Simulation summary

Compound & Symmetry & Method & Remark & Result \\
\hline
Ti3Fe8Al & P3m1, no. 156 & r2SCAN & doubtful & volume per atom 13.1 A^3/atom \\
Y4CoRh5Sn4 & Pm, no. 6 & r2SCAN & doubtful: the average over energy may be far from the value at the Fermi level itself, and can even change the other way & average DOS within approximately ±0.4 eV of the Fermi level 0.534 states/eV per atom \\